Calculated properties

rhombohedral ordered In0.25Ga0.75P0.75As0.25(11-20) surface [R3m, No. 160], 7.9 Å thick film by r²SCAN -> theoretical band gap 1.5 eV
monoclinic ordered Hf0.5Zr0.25Ti0.25Se2 [P2/m, No. 10] by r²SCAN+D3(BJ) -> theoretical band gap 0.3 eV